Simulation summary

crystal	space group	case	method	remark	highest zone-center phonon frequency [cm-1]
rock salt tantalum monocarbide	Fm-3m, No. 225	pressure: 10 GPa	PET-OMAD-S (machine-learned potential)	without LO-TO splitting	596